{"compound": "HfCaCl6", "space_group": "P-31c, No. 163", "method": "r2SCAN+rVV10", "effective mass of holes in the a–b plane [m0]": 4.4, "hole mass parallel to the c-axis [m0]": 0.93}
{"compound": "Ir4FeY2B4", "space_group": "Fmmm, No. 69", "method": "r²SCAN", "interband imaginary permittivity ε″ at 3 eV": 14, "interband imaginary permittivity ε″ at 5 eV": 8.8}
{"compound": "SnGa2Co2", "space_group": "P-3m1, No. 164", "method": "r²SCAN", "G [GPa]": 64.0, "tensile modulus [GPa]": 164, "Poisson's coefficient ν": 0.28, "theoretical density [g cm⁻³]": 8.39, "bulk modulus of elasticity [GPa]": 125, "universal elastic anisotropy index": 0.33}
{"compound": "RuY2Si2", "space_group": "P4/mbm, No. 127", "method": "r²SCAN", "450 nm reflectance [%]": 45, "550 nm reflectance [%]": 43, "633 nm reflectance [%]": 43, "650 nm reflectance [%]": 45}
{"compound": "IrFe2", "space_group": "C2/m, No. 12", "method": "r²SCAN", "N(E_F) [per eV per atom]": 0.50}
{"compound": "Zn2ZrHf", "space_group": "Fm-3m, No. 225", "method": "r²SCAN", "450 nm reflectance [%]": 56, "550 nm reflectance [%]": 58, "633 nm reflectance [%]": 56, "650 nm reflectance [%]": 55}
{"compound": "Mn2Co4Zn2C", "space_group": "I4/mmm", "method": "r²SCAN", "main component V_zz of the EFG tensor at Mn [×10²¹ V/m²]": -6.09, "quadrupole asymmetry parameter for manganese": 0.00, "modulus of the manganese nuclear quadrupole coupling e²Qq/h [MHz]": 48.6, "Mn NQR frequency ν_NQR (highest line) [MHz]": 14.6, "main component V_zz of the EFG tensor at Co [×10²¹ V/m²]": -4.94, "quadrupole asymmetry parameter for cobalt": 0.61}
{"compound": "Al3RhSc3Si2", "space_group": "P-62m, No. 189", "method": "r²SCAN", "unscreened plasma energy of the conduction electrons [eV]": 2.79, "lowest-energy plasmon [eV]": 16.43, "opaque-surface solar absorptance α_sol [%]": 50, "luminous transmittance T_lum for a 10 nm thin film [%]": 23, "hyperbolic window width [eV]": 0.00, "interband ε_2 averaged over 800–2500 nm": 18}
{"compound": "GdNi2P2", "space_group": "I4/mmm", "method": "r²SCAN", "average Bader charge of Gd [e]": 1.60, "average Bader charge of Ni [e]": -0.03, "average Bader charge of P [e]": -0.77}
{"compound": "Ta3SrBa4O12", "space_group": "Im-3m, No. 229", "method": "r²SCAN", "volume [Å³ per atom]": 14.9}
{"compound": "Y3Cu2In4", "space_group": "C2/m", "method": "r²SCAN", "average Bader charge of Y [e]": 1.60, "average Bader charge of Cu [e]": -0.77, "average Bader charge of In [e]": -0.81}
{"compound": "SrAu2Sn", "space_group": "Pnma", "method": "r²SCAN", "shortest Au–Sn bond length [Å]": 2.72, "shortest Sr–Au bond length [Å]": 3.25}
{"compound": "Mn2CaCl6", "space_group": "C2/m, No. 12", "method": "r2SCAN+U+rVV10", "effective density of states for holes at T = 300 K [cm⁻³]": 2.4e+20, "energy separation to the next valence band of the same spin [eV]": 0.00, "energy separation between the spin-up and spin-down valence-band maxima [eV]": 0.92}
{"compound": "IrCuF6", "space_group": "P-1, No. 2", "method": "r2SCAN+U", "shortest Cu–F bond length [Å]": 1.90, "shortest Ir–F bond length [Å]": 1.92}
{"compound": "liberite (BeLi2SiO4)", "method": "r²SCAN", "elastic constant C44 [GPa]": 94.7, "elastic constant C55 [GPa]": 90.6, "elastic constant C66 [GPa]": 63.7, "elastic constant C15 [GPa]": -0.9, "elastic constant C25 [GPa]": -0.7, "elastic constant C35 [GPa]": 1.2}
{"compound": "Sc8C3O", "space_group": "R-3m, No. 166", "method": "r²SCAN", "hyperbolic window width [eV]": 0.02, "interband ε_2 averaged over 800–2500 nm": 16}
{"compound": "CrVO4-type FePO4", "method": "GW (G0W0@r2SCAN)", "computed smallest valence-to-conduction band separation at the same k-point [eV]": 3.44, "computed band-gap energy (incl. SOC) [eV]": 3.42, "quasiparticle weight at the valence band maximum": 0.70, "Z_CBM": 0.62}
{"compound": "Fe2V3Sb(PO4)6", "space_group": "P1", "method": "r2SCAN+U", "magnetization M [μ_B/atom]": 0.06}
{"compound": "Co3La", "space_group": "R-3m, No. 166", "method": "r²SCAN", "unscreened plasma energy of the conduction electrons [eV]": 3.09, "minimum principal-axis bare plasma energy ħω_p,min [eV]": 1.83, "lowest-energy plasmon [eV]": 9.20, "opaque-surface solar absorptance α_sol [%]": 43, "luminous transmittance T_lum for a 10 nm thin film [%]": 18, "hyperbolic window width [eV]": 0.00}
{"compound": "C13H13NO5", "space_group": "Pc, No. 7", "method": "r2SCAN+rVV10", "ΔE_f [eV atom⁻¹]": -0.38}
{"compound": "MgPbCaCl6", "space_group": "P-31c, No. 163", "method": "r2SCAN+rVV10", "average Bader volume of Ca [Å^3]": 13.0, "average Bader volume of Pb [Å^3]": 24.4, "average Bader volume of Mg [Å^3]": 5.5, "average Bader volume of Cl [Å^3]": 32.6}
{"compound": "W3HfRb2O12", "space_group": "R-3m, No. 166", "method": "r²SCAN", "SOC-corrected cohesive energy [eV atom⁻¹]": 6.17}
{"compound": "UGaSrO5", "space_group": "C2/c, No. 15", "method": "HSE06", "computed smallest valence-to-conduction band separation at the same k-point [eV]": 3.93}
{"compound": "K2HfSeS2", "space_group": "Cmcm", "method": "r2SCAN+rVV10", "average Bader charge of K [e]": 0.83, "average Bader charge of Hf [e]": 2.11, "average Bader charge of Se [e]": -1.21, "average Bader charge of S [e]": -1.28}